Au2 Zn3 (100) (Fdd2), 6.9 Å film / GGA-PBEsol / density of states within about 0.2 eV of the Fermi energy: 0.248 states/eV per atom